Calculated properties

Calculations on As_{O} (5-fold site) in orthorhombic CaTiO₃ in #62 (1 of 24 replaced) with BEEF-vdW yield a net magnetic moment of the simulation cell (spin only) of 1 μ_B and a maximum local spin moment of 0.336 μ_B. With DFT (PBEsol), we obtain for the (001) surface of Ag3Sn4 in C2/m (16.6 Å film) (remark: doubtful) a DOS within ~0.2 eV of EF of 0.397 states/eV per atom. With DFT-LDA, we obtain for A15 Nb₃Si a DOS within ~0.4 eV of EF of 1.101 states/eV per atom. With vdW-DF2, we obtain for MnFe₇(100) surface in #139 (slab thickness = 3.9 Å) a net magnetization of 2.53 μ_B/atom. Calculations on Zr₂FeNi₉ in #123 with SOGGA11 yield a DOS within ~0.4 eV of EF of 0.600 states/eV per atom, a spin polarisation near the Fermi level of -23.32 % and a maximum local spin moment of 2.948 μ_B. Calculations on V_{Si}⁰ (site 1 of 7) in Si₇Ge₂Sn₅ in #8 (vs. pure elements, 42 atoms/cell) with r2SCAN meta-GGA (remark: doubtful) yield an E_f of 1.58 eV. Calculations on Ti3Ir2NiAl3 in P-62m with HSE06 hybrid DFT yield a DOS within ~0.4 eV of EF of 0.155 states/eV per atom. Calculations on La₃Rh₂In₃(101̄0) surface in #189 (slab thickness = 13.2 Å) with DFT (PBEsol) yield a DOS within ~0.2 eV of EF of 0.678 states/eV per atom. Calculations on CaZn₂GaSi in #119 with DFT-LDA yield a theoretical energy band gap of 0.00 eV. With HSE06 hybrid DFT, we obtain for a (010) thin film of IrRhAl₄ (~7 Å thick, indexed on the ordered crystal's axes, outermost Al replaced by Ni) a theoretical energy band gap of 0.00 eV. Calculations on CeY2In3 in P4/mmm with DFT (PBEsol) yield a density of 7.164 g/cm³, a mean nearest-neighbor separation of 3.245 Å and an average distance between Ce and its 14 nearest neighbours of 3.494 Å. Calculations on Cd_{In} in Zr₅In in #189 (1 of 6 replaced) with DFT (PBEsol) yield an energy of substitution of 0.63 eV. With r2SCAN meta-GGA, we obtain for Ga_{Ge} in Ag₂ZnGeTe₄ in #82 (1 of 4 replaced) an energy of substitution of -0.57 eV. With DFT (PBEsol), we obtain for Rb₂CdSbH in #11 a bulk modulus B of 15 GPa. With r2SCAN meta-GGA, we obtain for the (11-20) surface of InCdTiCl6 in P312 (9.9 Å film) an E_vac − E_CBM of 4.66 eV. Calculations on MgAl₂GeN₄ in #121 with PBEsol+D3(BJ) (remark: doubtful) yield a harmonic mean of the directional hole effective masses of 0.700 m₀. Calculations on Cd₂HgSSe₂(100) surface in #119 (slab thickness = 4.3 Å) with DFT (PBEsol) yield an ionisation energy of 5.47 eV. Calculations on V_{Ga}⁰ (site 2 of 2) in Ga₂Al₅Sb₇ in #160 (vs. pure elements, 42 atoms/cell) with r2SCAN meta-GGA (remark: doubtful) yield an E_f of 2.69 eV. With DFT (PBEsol), we obtain for Cu_{Sn}⁰ (next to 3 Au and 3 In) in AuCuIn₂Sn₄ in #156 (32-site supercell) a DOS within ~0.4 eV of EF of 0.457 states/eV per atom. Calculations on Ti₂Ta₂Zn in #69 with HSE06 hybrid DFT yield a theoretical energy band gap of 0.00 eV. Calculations on Pt_{Ni} (next to 12 Ni) in CoNi₇ in #225 (1 of 28 replaced) with r²SCAN+rVV10 yield a DOS within ~0.4 eV of EF of 0.992 states/eV per atom, a spin polarisation near the Fermi level of -71.10 %, a net magnetic moment of the simulation cell (spin only) of 27.36 μ_B and a maximum local spin moment of 1.961 μ_B. With rVV10, we obtain for a sheet of PtSSe in C2/m (4 layers) an E_vac − E_CBM of 5.06 eV. With DFT-LDA, we obtain for AgCu₂(112̄0) surface in #164 (slab thickness = 6.7 Å) a surface energy γ of 1.84 J m⁻². Calculations on CsRbPdSe₂ in #12 with DFT (PBEsol) yield a bulk modulus B of 29 GPa. With HSE06 hybrid DFT, we obtain for TiNb₂Mo₃ in #123 a DOS within ~0.2 eV of EF of 0.943 states/eV per atom. Calculations on La₂BiTe in #141 with DFT (PBEsol) yield a minimum optical phonon frequency ω_min at the Γ point (imaginary modes negative) of 46.94 1/cm. With rVV10, we obtain for ErSeI in #59 (remark: not the ground state; doubtful) a DOS within ~0.2 eV of EF of 1.636 states/eV per atom. Calculations on ScInGa2O6 in Imm2 with r²SCAN+D3(BJ) (remark: doubtful: it includes the strain energy of another functional's geometry) yield an enthalpy of mixing ΔH_mix from the P63/mmc end members InGaO₃ and ScGaO₃ of 15.66 meV/atom. Calculations on Au_{Cu} in La₃Cu₂Zn₇ in #12 (1 of 6 replaced) with HSE06 hybrid DFT yield an energy of substitution of -0.76 eV. Calculations on CuNiO₂(100) surface in #12 (slab thickness = 7.2 Å) with TASK yield a theoretical energy band gap of 0.00 eV. Measurements on CuNiO2 (phase not stated) find a band gap of 2.4 eV (sol-gel film, grain size 115 nm). With r2SCAN meta-GGA, we obtain for Ga_{Sn} in MgTl₂SnS₄ in #121 (1 of 4 replaced) a lattice parameter a of 7.784 Å, a c-axis length of 6.560 Å, a mean dopant–neighbour distance over the 4 closest atoms of 2.310 Å and a ΔV/V (per-atom volumes) of -3.269 %. With DFT (PBEsol), we obtain for Ta₃MoC₄ in #221 a DOS within ~0.4 eV of EF of 0.402 states/eV per atom.